With RPBE, we obtain for Nb-doped Σ7 (0001) twist grain boundary in hcp Ru (one solute atom per 1.33 nm²) (remark: the same calculation in r2SCAN missed its lab check) a solute binding energy at the most stable site relative to a substitutional site in bulk Ru, negative if bound of -0.31 eV.